Within DFT (r2SCAN), Ta [Im-3m] (in shear on (123) along [11-1], other stresses relaxed) is found to have an initial shear modulus of 57 GPa.